{"compound": "Ca1 Np4 O12", "space_group": "C2/m, No. 12", "method": "r2SCAN+U", "volume [Å³ per atom]": 16.3}
{"compound": "Nb1 Ru1 Ta1", "space_group": "P3m1, No. 156", "method": "r²SCAN", "optical reflectivity R at 450 nm [%]": 63, "optical reflectivity R at 550 nm [%]": 65, "optical reflectivity R at 633 nm [%]": 66, "optical reflectivity R at 650 nm [%]": 66}
{"compound": "LiCm5S8", "space_group": "I-4, No. 82", "method": "r²SCAN", "formation enthalpy [eV per atom]": -2.17}
{"compound": "La2AsO2", "space_group": "I4/mmm", "method": "r²SCAN", "average Bader volume per La atom [Å3]": 20.6, "average Bader volume per As atom [Å3]": 39.5, "average Bader volume per O atom [Å3]": 13.4}